{"compound": "a free-standing (001) film of 6 cation layers cut from tetragonal (P42/nmc) Hf0.5Zr0.5O2", "system": "indexed on a 3.6 × 3.6 × 5.2 Å cell, Hf and Zr in alternate planes, with 1 HF taken up on each face per 26 Å² cell", "method": "r2SCAN+rVV10", "remark": "not checked against measurements; the film left that phase as it relaxed, and what it became depends on the search", "mean bond length in cation plane 1 from each surface, averaged over both sides [Å]": 2.107, "mean bond length in cation plane 2 from each surface, averaged over both sides [Å]": 2.135, "mean bond length in cation plane 3 from each surface, averaged over both sides [Å]": 2.139}
{"compound": "gas-phase reaction SeClI → SeCl + I", "method": "a collision-limit estimate on PBE0-D3(BJ)", "remark": "not checked against measurements; spin-orbit coupling is treated only roughly", "log10 of the upper-bound first-order rate constant (s⁻¹) in the high-pressure limit at 200 °C": -2.6, "log10 of the upper-bound first-order rate constant (s⁻¹) in the high-pressure limit at 300 °C": 0.5, "log10 of the upper-bound first-order rate constant (s⁻¹) in the high-pressure limit at 400 °C": 2.7}
{"compound": "O-deficient orthorhombic Pca2_1 ZrO₂ with uncompensated vacancies on 1.56% of the O sites", "system": "Zr₃₂O₆₃ cell, zero applied stress, homogeneous P reversal with polar → spacer and spacer → polar layer transformation", "method": "r²SCAN", "remark": "not checked against measurements", "energy barrier to polarisation reversal, ΔE_b [meV per formula unit]": 40.0, "energy of the polarization-reversed state with respect to the starting state, for a fixed dopant arrangement [meV per formula unit]": 7.9, "half of the polarisation reversal 2P_s along the c-axis [μC cm⁻²]": 52.4}
{"compound": "bare, unpassivated (110) NiAl", "system": "O atom (in C5CrO5; bonded to C; one of 4 alike) of reacted Cr(CO)6 (split into C5CrO5 (on Al and Ni) and CO (on Ni)), adsorption density 1.08 nm⁻²", "method": "RPBE ΔSCF on r2SCAN+rVV10 geometries", "remark": "not checked against measurements; other products may be lower", "O 1s BE shift (after adding the work function of the surface without adsorbates, reference: O attached to C in Cr(CO)₆ vapor) [eV]": -3.19}